Computed values

An O atom (bonded to 2 In and 1 Zn; to 3 In and 1 Zn without the defect; 3.87 Å from the defect) at interstitial H (charge -1; as a hydroxyl; nearest metals Ga at 2.5 Å, Ga at 2.6 Å, Zn at 2.6 Å, In at 2.7 Å and Ga at 2.8 Å) in amorphous InGaZnO4 generated with a cooling rate of 270 K/ps was studied in HSE06 on r²SCAN geometries (remark: such values missed their lab check; a learned potential made the glass; it may ionize in a larger cell; metals trap two of the electrons, and in HSE06 such forms are almost never as stable as charge +1; includes a lasting rearrangement of the glass), where its ¹⁷O quadrupole coupling C_Q (eQV_zz/h) equals 4.49 MHz.